DFT results

According to r²SCAN+rVV10, TiSi-terminated Ti5Si3(0001) covered by W(110) has a work of separation of 4.73 J/m², a work of adhesion (at most twice the metal's surface energy) of 4.73 J/m², a contact angle of 78 degrees and a spacing of 1.94 Å.
According to r²SCAN+rVV10 with HSE06 band edges, the Ba2OTe(001) [P4/nmm]/Ca2GeO4(100) [Pnma] heterojunction has a valence offset (film less substrate) of 2.49 eV and a conduction offset (film less substrate) of -0.55 eV.
At the r²SCAN+rVV10 level, MoO3(100) [Pnma] grown on Cu2GeSe3(010) [Cc] shows a work of separation of 0.43 J/m², a shortest distance across of 1.88 Å and an interface dipole of 1.50 eV.
At the r²SCAN+rVV10 with HSE06 band edges level, the Ti2AlN(0001) [P63/mmc]/LaAlO3(110) [Pm-3m] interface (remark: this method failed a lab check: a barrier's change between two metals on one substrate) shows an electron barrier of 0.46 eV and a hole barrier of 4.41 eV.
At the r²SCAN+rVV10 level, Rh(100) [Fm-3m] grown on Sr3Ti2O7(001) [I4/mmm] (remark: this method failed a lab check: work of separation) shows a work of separation of 1.43 J/m².
According to r²SCAN+rVV10, 1L-MoSi2N4 supported on TiN(100) has a unrelaxed work of separation of 0.519 J/m², a spacing of 3.078 Å, a work function of the contact of 2.814 eV and a change of vacuum level on adding the sheet of 0.628 eV.
At the r²SCAN level, InAs(001) covered by Cd shows an interface energy of 0.40 J/m².
At the r²SCAN+rVV10 with dielectric-dependent hybrid r²SCAN band edges level, P-4m2 InGaAs2(112) [zincblende (110)] on I-42d CdSnAs2(110), fit 3 (remark: not checked against measurements) shows a valence offset (film less substrate) of -0.02 eV and a conduction offset (film less substrate) of 0.39 eV.
At the r²SCAN+rVV10 with dielectric-dependent hybrid r²SCAN band edges level, the AlAs(110) [F-43m]/Ge(110) [Fd-3m] heterojunction (remark: this method missed its lab check) shows a conduction offset (film less substrate) of 0.26 eV. In experiments on the interface of Ge with AlAs, the conduction band offset is 0.55 eV (AlAs's edge is the higher, 300 K).
According to a dielectric-dependent hybrid+SOC, the PbSnO3/BaTiO3 heterojunction, pseudomorphic on PbSnO3(001) has a hole barrier from the first layer into the second of 0.266 eV, a calculated first layer's gap of 3.003 eV and a calculated second layer's gap of 3.064 eV.
At the r²SCAN+rVV10 level, R-3m B13C2(0001) on R-3m Ba3P2O8(0001) shows a shortest distance across of 1.53 Å and an interface dipole of 3.62 eV.
At the r²SCAN+rVV10 level, Co(0001) on KBr(110) (rock salt structure) shows a spacing of 2.60 Å.